{"compound": "cubic Ag(001) surface", "space_group": "Fm-3m", "system": "12.2 Å film", "lab value": "Ag (Fm-3m): mean surface energy 1.086 J/m²", "method": "SCC-DFTB (tight binding)", "specific surface energy [J m-2]": 1.21}
{"compound": "tetragonal BiNaY(001) surface", "space_group": "I4/mmm", "system": "8.3 Å film", "method": "PET-OMAD-S (machine-learned potential)", "specific surface energy [J m-2]": 0.20}
{"compound": "monoclinic Fe6Mn(001) surface", "space_group": "C2/m", "system": "14.4 Å film", "method": "MEAM (force field)", "specific surface energy [J m-2]": 2.36}
{"compound": "WGeSi", "space_group": "Cm", "system": "(010) surface, 6.9 Å film", "method": "PET-OMat-S (machine-learned potential)", "specific surface energy [J m-2]": 1.74}
{"compound": "TaW2", "space_group": "P-3m1", "system": "(10-10) surface, 15.8 Å film", "method": "DFT-PBE", "specific surface energy [J m-2]": 3.36}
{"compound": "rutile GeO2(101) surface", "system": "7.3 Å film", "method": "DFT (LDA)", "remark": "doubtful: it includes the strain energy of another functional's geometry", "specific surface energy [J m-2]": 1.95}
{"compound": "orthorhombic Al3N2P(110) surface", "space_group": "Cmc2_1", "system": "15.1 Å film", "method": "DFT (LDA)", "remark": "doubtful: it includes the strain energy of another functional's geometry", "specific surface energy [J m-2]": 1.48}
{"compound": "HfSnO4", "space_group": "P21/m", "system": "(010) surface, 5.2 Å film", "method": "DFT-PBE", "specific surface energy [J m-2]": 1.51}
{"compound": "NiRu", "space_group": "P4/mmm", "system": "(110) surface, 10.9 Å film", "method": "RPBE", "remark": "doubtful: it includes the strain energy of another functional's geometry", "specific surface energy [J m-2]": 2.41}
{"compound": "trigonal Al2CaSi2(11-20) surface", "space_group": "P-3m1", "system": "6.2 Å film", "method": "MACE-MPA-0 (machine-learned potential)", "specific surface energy [J m-2]": 0.94}
{"compound": "1T-PdTe2(10-10) surface", "system": "14.2 Å film", "method": "DFT-PBE", "specific surface energy [J m-2]": 0.35}
{"compound": "orthorhombic MoP2Zr(010) surface", "space_group": "Imm2", "system": "6.8 Å film", "method": "WC", "specific surface energy [J m-2]": 2.17}
{"compound": "trigonal CoNiPd(11-20) surface", "space_group": "P3m1", "system": "3.9 Å film", "method": "DFT-r2SCAN", "remark": "doubtful: it includes the strain energy of another functional's geometry", "specific surface energy [J m-2]": 1.94}
{"compound": "rhombohedral CSnTeZn(11-20) surface", "space_group": "R3m", "system": "3.8 Å film", "method": "revPBE", "remark": "doubtful: it includes the strain energy of another functional's geometry", "specific surface energy [J m-2]": 0.27}
{"compound": "Al2CO", "space_group": "P-6m2", "system": "(11-20) surface, 3.5 Å film", "method": "MACE-MPA-0+D3(BJ) (machine-learned potential)", "specific surface energy [J m-2]": 1.63}
{"compound": "TaW", "space_group": "Cmmm", "system": "(100) surface, 4.9 Å film", "method": "DFT-PBEsol", "remark": "doubtful: it includes the strain energy of another functional's geometry", "specific surface energy [J m-2]": 3.89}